First-principles data

We ran HSE on GaPaF6 (Fm-3m) and found that its calculated Eg^dir is 3.80 eV, its calculated band gap with SOC is 3.72 eV and its calculated direct band gap with SOC is 3.72 eV.
When Li3Ni2SbO6 (C2/m) is calculated with GW (G0W0 from r2SCAN), the calculated Eg^dir is 4.65 eV, the calculated band gap with SOC is 4.60 eV, the quasiparticle weight at the valence band maximum is 0.69 and the Z_CBM is 0.81.